| Compound | Symmetry | Theory | Remark | Enthalpy of mixing ΔH$_{mix}$ from the I4/mmm end members V$_{4}$Al$_{5}$ and Cr$_{4}$Al$_{5}$ [meV per atom] |
|---|---|---|---|---|
| orthorhombic V$_{3}$CrAl$_{5}$ | Imm2, orthorhombic | PET-OMat-S (machine-learned potential) | doubtful: the cell and its end members may not have kept one structure | 8.542 |